First-principles data

formula	space group	system	functional	remark	result
loss of one Cl atom from adsorbed SiCl2I to the Co/Si-terminated CoSi2(110) surface, leaving SiClI* and Cl*	-	-	harmonic transition-state theory on rev-vdW-DF2	this method missed its lab check on barriers	200 °C forward rate constant, log10(k/s⁻¹) 8.8; 300 °C forward rate constant, log10(k/s⁻¹) 9.5; 400 °C forward rate constant, log10(k/s⁻¹) 10.0; log₁₀(k_−1/s⁻¹), reverse step, per site with θ = 1 for each reacting adsorbate, T = 300 °C 10.5
zircon-type HfSiO4	-	Si_Hf–Si_Hf pair, charge +2, spin 1, about C1 symmetry, nucleus: Si with 4 O at 1.60 to 1.68 Å, part of the defect, 3.99 Å from the atom with the most spin	r²SCAN on HSE06 geometries	the isotropic part lacks core polarization	isotropic hyperfine interaction with the ²⁹Si nucleus 0.14 MHz; silicon-29 dipolar hyperfine coupling constant (A∥ − A_iso)/2 -0.17 MHz
SiO2	P41212	α-cristobalite structure, in tension along [100], other stresses relaxed	DFT-r2SCAN	-	length of the most stretched Si–O bond at 38.1% tensile strain 1.902 Å; length of the most stretched Si–O bond at 38.8% tensile strain 1.977 Å; length of the most stretched Si–O bond at 39.4% tensile strain 2.025 Å; length of the most stretched Si–O bond at 40% tensile strain 2.068 Å; length of the most stretched Si–O bond at 40.6% tensile strain 2.107 Å; length of the most stretched Si–O bond at 41.2% tensile strain 2.150 Å
Si-N cleavage reaction in silicon nitride wet etching by aqueous H2PO4⁻ (model cluster Si(NHSiH3)F2-NHSiH3)	-	3 further explicit waters, etchant at 1 mol/L, associative path	LC-ωPBE-D3(BJ)/SMD//B3LYP-D4	this method missed its lab check	relative Gibbs energy of the pre-reactive complex (25 °C, separated reactants as zero) 17.4 kJ/mol; ΔG‡(TS1) vs. separated reactants (Si–O formation, 25 °C) 38.5 kJ/mol; Gibbs energy change from the separated reactants to the first intermediate (adduct) at 25 °C 1.5 kJ/mol; Gibbs energy ΔG at 25 °C of transition state 2 (2 hydrogen transfers) referenced to infinitely separated reactants 20.8 kJ/mol; Gibbs free energy of the second intermediate (adduct) relative to the separated reactants at 25 °C -9.7 kJ/mol; Gibbs free energy of TS3 (Si-N bond cleavage) relative to the separated reactants at 25 °C 4.4 kJ/mol
wurtzite BeO	P63mc	Li on Be's site next to a vacancy of O, in its lowest form at each charge	DFT-HSE06	not checked against measurements	variation in defect formation energy with Fermi level at the top of the valence band, charge state -1, isotropic volume change of -1.5% 46 meV; variation in defect formation energy with Fermi level at the top of the valence band, charge state -1, isotropic volume change of +1.5% -54 meV; strain-induced shift in formation energy under -2% in-plane biaxial strain on (001), q = -1, EF = E_VBM 93 meV; strain-induced shift in formation energy under +2% in-plane biaxial strain on (001), q = -1, EF = E_VBM -267 meV; change in defect formation energy at -1% strain under uniaxial stress along [100] for charge state -1, most favorable orientation, Fermi level at the VBM 17 meV; change in defect formation energy at +1% strain under uniaxial stress along [100] for charge state -1, most favorable orientation, Fermi level at the VBM -53 meV
OH-terminated α-Al2O3(0001) with terminal and bridging OH densities of 5.1 and 5.1 nm⁻², respectively	-	surface O atom (bonded to H and Al, and to Hf of the adsorbate; level with the adsorbate-free surface's top heavy atom; one of 2 alike) beside intact adsorbed HfCl4, coverage 0.73 per nm²	r²SCAN ΔSCF on r²SCAN+rVV10 geometries	its lab check passed, but had no case like this; a bond of the surface opens	O 1s binding energy (referenced to the vacuum level of the adsorbate-free surface, calibrated to one measured line) 538.49 eV; O 1s relative binding energy (substrate line set to zero) 1.97 eV; ΔBE_initial(O 1s) vs. substrate peak 1.44 eV; final-state contribution to the O 1s core-level shift relative to the substrate peak 0.53 eV
bare, unpassivated (10-10) AlN	-	O atom (in C6O5W; bonded to C; 5.1 Å above the adsorbate-free surface's top heavy atom) of reacted W(CO)6 (split into C6O5W (on Al and N) and O (on Al)), coverage 1.08 per nm²	HSE06 ΔSCF on r²SCAN+rVV10 geometries	its lab check passed, but had no case like this; other products may be lower; less sure, as electrons probably drifted into a level that the hole pulls down	O 1s binding energy (referenced to the vacuum level of the adsorbate-free surface, calibrated to one measured line) 538.84 eV
amorphous oxide with a metal composition of In:Ga:Zn = 1:2:1	-	O atom (bonded to 1 In and 3 Zn; 3.27 Å from the defect) at an O vacancy holding two H (charge +2; as one H on metal and a hydroxyl; the missing O was bonded to 2 In, 1 Ga and 1 Zn; nearest metals Zn at 2.0 Å, In at 2.2 Å, In at 2.3 Å, Ga at 2.5 Å and In at 3.4 Å)	DFT-r2SCAN	such values missed their lab check; a learned potential made the glass	¹⁷O NMR quadrupolar coupling parameter C_Q -2.37 MHz; quadrupolar asymmetry parameter ηQ 0.85
4H-SiC	P6_3mc	substitutional aluminum on the silicon site paired with substitutional vanadium on the silicon site, in its lowest form at each charge	DD-r²SCAN	not checked against measurements	relaxation volume ΔV_rel of the 0 charge state 5.4 Å^3; strain derivative of the formation energy in charge state 0 under tensile biaxial strain in the (001) plane -180 meV/%; minimum ∂E_form/∂ε over orientations, uniaxial tension along [100] with lateral relaxation, charge state 0 -77 meV/%; maximum ∂E_form/∂ε over orientations, uniaxial tension along [100] with lateral relaxation, charge state 0 -69 meV/%
Si(100)-(2×1) with two H atoms per dimer, one at each end	-	Cl atom (in Cl2Sb; bonded to Sb; one of 2 alike) of the adsorbed product of the step Si-H* + SbCl3 → Si-SbCl2* + HCl, coverage 0.85 per nm²	r²SCAN ΔSCF on r²SCAN+rVV10 geometries	its lab check passed, but had no case like this; the product may have lower forms; less sure, as electrons probably drifted into a level that the hole pulls down	Cl 2p3/2 binding energy (referenced to the vacuum level of the adsorbate-free surface, calibrated to one measured line) 203.67 eV
O vacancy filled by one H in amorphous In-Ga-Sn oxide, In:Ga:Sn atomic ratio 1:1:1	-	mean over sites	HISS	a learned potential made the glass; not checked against measurements; some of its traps are shallow in r2SCAN, and may ionise in a larger cell; at some sites another trap is over 1 eV lower	charge-state transition level (+/-) under the CBM -0.43 eV; energy of the conduction band minimum relative to the (+1/-1) transition level, after any downhill hop at each charge -0.50 eV
bare Rh(111)	-	C atom (bonded to 3 H and C; one of 3 alike) of intact adsorbed tBuNH2, coverage 1.01 per nm²	RPBE ΔSCF on r²SCAN+rVV10 geometries	its lab check passed, but had no case like this	C 1s binding energy (referenced to the Fermi level, calibrated to one measured line) 284.57 eV